When a neutral Nb monovacancy in TaNbO5 in P2/m, No. 10 (28-site supercell) is calculated with GGA-PBEsol, the net μ_spin per cell is 2.998 μB. When a neutral La monovacancy (site 2 of 2) in LiLa4AuO8 in Cmmm, No. 65 (28-site supercell) is calculated with PBE+D3, the net μ_spin per cell is 2.998 μB and the largest single-site spin moment (m_max) is 0.469 μB. When C at the P position (site 1 of 2) in a sheet of Ge4P2BrCl (12.5% C doping) is calculated with GGA-PBE (remark: doubtful), the net μ_spin per cell is 0.299 μB and the largest single-site spin moment (m_max) is 0.035 μB. When a neutral In monovacancy in ordered Sc0.5In0.5N in R-3m, No. 166 (28-site supercell) is calculated with GGA-PBE (remark: doubtful), the net μ_spin per cell is 0.274 μB and the largest single-site spin moment (m_max) is 0.034 μB. We ran rev-vdW-DF2 on a neutral S monovacancy (site 6 of 6) in ScTaS6 in Pm, No. 6 (32-site supercell) (remark: doubtful: the moment doesn't fit the electron count, so bands are partly filled on this k-mesh) and found that its net μ_spin per cell is 1.175 μB and its largest single-site spin moment (m_max) is 0.143 μB. We ran GGA-PBEsol on a neutral Li monovacancy in Li2VAlO4 in Pmmn, No. 59 (32-site supercell) and found that its net μ_spin per cell is 7 μB and its largest single-site spin moment (m_max) is 1.242 μB. When P at the O position in argutite (germanium oxide) (doped at 1 in 16, biaxially strained by -2% in the (001) plane) is calculated with GGA-PBE, the net μ_spin per cell is 1 μB and the largest single-site spin moment (m_max) is 0.365 μB. When N substituting for C (site 6 of 6) in SnSi5C6 in P3m1 (1 in 24) is calculated with GGA-PBEsol (remark: doubtful), the net μ_spin per cell is 0.118 μB and the largest single-site spin moment (m_max) is 0.018 μB. When Sb at the Nb position in Li2NbOsO6 in R-3, No. 148 (sublattice concentration 1/4) is calculated with DFT-LDA (remark: doubtful), the net μ_spin per cell is 0.007 μB and the largest single-site spin moment (m_max) is 0.001 μB. When Ag at the Si position in stishovite (silicon dioxide) in P4_2/mnm, No. 136 (sublattice concentration 1/8) is calculated with GGA-PBEsol (remark: doubtful), the net μ_spin per cell is 0.500 μB and the largest single-site spin moment (m_max) is 0.187 μB. When La at the Sr position in tetragonal strontium dicarbide in I4/mmm, No. 139 (sublattice concentration 1/8) is calculated with GGA-PBE (remark: doubtful: the moment doesn't fit the electron count, so bands are partly filled on this k-mesh), the net μ_spin per cell is 0.552 μB and the largest single-site spin moment (m_max) is 0.030 μB. We ran GGA-PBE on a neutral F interstitial in LiMnF3 in P6322 (30-atom cell) (remark: not the ground state) and found that its net μ_spin per cell is 29 μB. We ran r²SCAN on a neutral Ge interstitial in β-Ge3N4 in P63/m (28-atom cell) (remark: doubtful) and found that its net μ_spin per cell is 0.389 μB and its largest single-site spin moment (m_max) is 0.145 μB. When Bi substituting for Ti in TiGeO4 in Pnc2 (1 in 4) is calculated with HSE (remark: doubtful), the net μ_spin per cell is 0.249 μB and the largest single-site spin moment (m_max) is 0.052 μB. When P at the S position (next to 3 Mg and 1 Zn) in Mg2CdZnS4 in R3m, No. 160 (sublattice concentration 1/16) is calculated with r²SCAN, the net μ_spin per cell is 1.001 μB and the largest single-site spin moment (m_max) is 0.314 μB. When a neutral S monovacancy in calcium sulphate (CaSO4) in F-43m, No. 216 (24-site supercell) is calculated with DFT-LDA, the net μ_spin per cell is 6 μB and the largest single-site spin moment (m_max) is 1.454 μB.